First-principles data

r2SCAN with hybrid band edges predicts that amorphous Nd0.6Sc0.4O1.5 on GaN (remark: a learned potential made the glass; this method failed a lab check: barrier for electrons; 4f levels left out) has a conduction band discontinuity (Nd₀.₆Sc₀.₄O₁.₅ relative to GaN) of 1.579 eV.
r2SCAN+rVV10 with HSE06 band edges gives the trigonal Sc₂C(0001)/hexagonal perovskite Ba₅Ta₄O₁₅(0001) contact (remark: this method failed a lab check: a barrier's change between two metals on one substrate) an n-SBH of 0.50 eV and a p-SBH of 3.85 eV.
r2SCAN with HSE06 band edges gives Nb3Ir on H-terminated diamond(001) (remark: this method failed its lab check) an n-SBH of 4.56 eV and a p-SBH of 0.74 eV.
r2SCAN with HSE06 band edges predicts that WNi4 on ZnSe(001) (remark: this method failed its lab check) has an n-SBH of 1.28 eV and a p-SBH of 1.01 eV.
r2SCAN+rVV10 with HSE06 band edges gives the cubic ScS(100)/tetragonal SnO₂(100) contact (remark: this method failed a lab check: a barrier's change between two metals on one substrate) an n-SBH of -0.52 eV and a p-SBH of 3.37 eV.
r2SCAN with HSE06 band edges predicts that a Sb/ZnSe(110) Schottky junction (remark: this method failed a lab check: a barrier's change between two contacts on one III–V crystal; this method failed a lab check: a barrier's change between two nitrides or other such compounds on Si or Ge) has an n-SBH of 1.01 eV and a p-SBH of 1.28 eV. When Sb on ZnSe is measured, the Schottky barrier for electrons is 1.34 eV (300 K, n-type; average where reported values spread).
r2SCAN with HSE06 band edges predicts that a ZrSi/Si(001) Schottky junction (remark: this method failed its lab check) has an n-SBH of 0.44 eV and a p-SBH of 0.68 eV.
r2SCAN with HSE06 band edges predicts that PtIn2 on α-Ga2O3(0001) (remark: this method failed its lab check) has an n-SBH of 0.75 eV and a p-SBH of 3.87 eV.
r2SCAN+rVV10 with HSE06 band edges gives Sb(0001) on BN(0001) (layered boron nitride type) an n-SBH of 3.39 eV.
r2SCAN+rVV10 with HSE06 band edges gives the bcc Cs(111)/trigonal SrGeTeO₆(112̄2) contact (remark: this method failed a lab check: a barrier's change between two metals on one substrate) an n-SBH of 0.41 eV and a p-SBH of 4.84 eV.
r2SCAN+rVV10 with HSE06 band edges predicts that the β-Ta₂N(101̄0)/rhombohedral Ga₇Te₁₀(011̄2) contact (remark: this method failed a lab check: a barrier's change between two metals on one substrate) has an n-SBH of 0.86 eV and a p-SBH of 0.63 eV.
r2SCAN with hybrid band edges gives AlN₀.₁₄O₁.₂₉ in contact with 1L-MoTe₂ (remark: a learned potential made the glass; this method failed its lab check) a conduction band discontinuity (AlN0.14O1.29 relative to MoTe2) of 1.384 eV and a valence band discontinuity (barrier for holes) of 3.723 eV.